DFT (r2SCAN) gives nitrogen substituting for oxygen in amorphous InGaZnO4 with a low density of 5.53 g/cm³ (q = 0, N bound to Zn (1.95 Å), In (2.08 Å) and In (2.15 Å)) (remark: a learned potential made the glass) a q_Bader of that N of -1.08 e.